DFT results

- orthorhombic MgZn3S2Se2 (space group Fmm2): HSE06 calculated energy band gap 2.99 eV
- monoclinic KHS (space group P2_1/m): HSE12 calculated energy band gap 4.74 eV
- monoclinic Sc2GaAlN4 (space group P2/m), -1% uniaxial strain along [100]: B3PW91 calculated energy band gap 2.57 eV
- tetragonal HfPb2SiO8 (space group I-4m2), on the lattice of HfSn2SiO8: RS-DDH calculated energy band gap 3.62 eV